Computed values

Task: estimate the r2SCAN+rVV10 result for a freestanding (111)-oriented monoclinic Hf₀.₅Zr₀.₅O₂ (P21/c) thin film with a thickness of 5 cation layers (interleaved Hf and Zr planes, top and bottom surfaces each with 3 HCl adsorbed per 49 Å² cell) (remark: not checked against measurements).
Answer: vertical distance from cation layer 1 to cation layer 2, counted from the surface and averaged over the upper and lower faces 2.844 Å and vertical distance from cation layer 2 to cation layer 3, counted from the surface and averaged over the upper and lower faces 2.838 Å

Task: estimate the r2SCAN+rVV10 result for free-standing α-Al₂O₃ in the corundum structure (R3̄c, (101̄0) slab, thickness = 12 cation layers) (indexed with a = 4.8 Å, b = 4.8 Å, c = 13.0 Å, 2 × (O → 2 Cl) per 62 Å² surface cell on each side) (remark: not checked against measurements).
Answer: vertical distance from cation layer 1 to cation layer 2, counted from the surface and averaged over the upper and lower faces 1.499 Å, vertical distance from cation layer 2 to cation layer 3, counted from the surface and averaged over the upper and lower faces 1.386 Å, vertical distance from cation layer 3 to cation layer 4, counted from the surface and averaged over the upper and lower faces 1.362 Å, vertical distance from cation layer 4 to cation layer 5, counted from the surface and averaged over the upper and lower faces 1.382 Å, vertical distance from cation layer 5 to cation layer 6, counted from the surface and averaged over the upper and lower faces 1.363 Å and vertical distance from cation layer 6 to cation layer 7, counted from the surface and averaged over the upper and lower faces 1.378 Å

Q: What does r2SCAN+rVV10 give for an unsupported 6-cation-layer HfO₂ (100) slab cleaved from the cubic Fm-3m phase (1 H₂O adsorbed on each surface per 25 Å² cell) (remark: not checked against measurements; the film left that phase as it relaxed, and what it became depends on the search)?
A: The vertical distance from cation layer 1 to cation layer 2, counted from the surface and averaged over the upper and lower faces is 2.598 Å, the vertical distance from cation layer 2 to cation layer 3, counted from the surface and averaged over the upper and lower faces is 2.615 Å and the vertical distance from cation layer 3 to cation layer 4, counted from the surface and averaged over the upper and lower faces is 2.611 Å.